{"formula": "bare Mo(110)", "case": "one impact of a neutral 50 eV Ar atom, incident along the normal, on a line that passes 0.87 Å from Mo at the top and 0.84 Å from Mo 2.1 Å below the top, slab at 0 K, at the moment of the greatest force on the projectile", "xc": "r2SCAN molecular dynamics", "remark": "one trajectory, not a mean", "force F exerted on the projectile [eV/Å]": 83.0, "distance between the projectile and the nearest Mo atom [Å]": 1.45, "vertical distance of the projectile below the host's top atom (negative above it) [Å]": -0.92, "kinetic energy (KE) of the impinging particle [eV]": 18.44}